First-principles data

Formula & Case & Method & Remark & Harmonic wavenumber (intensity-weighted mean) [cm-1] \\
\hline
α-cristobalite SiO2(101) surface with 4.9 single silanol groups per nm² & band of the symmetric N-C stretch of CH3 bonded to N (3 modes per cell) at the reacting site after the step Zn-O-H* + Hf(NMe2)4 → Zn-O-Hf(NMe2)3* + HNMe2 (earlier: ZnMe2 binds at O-H and loses Me as CH4, then H2O replaces the grafted group's Me with OH, releasing CH4), 1.6 nm² cell & rev-vdW-DF2 & such values missed their lab check in r2SCAN+rVV10; the product may have lower forms & 937 \\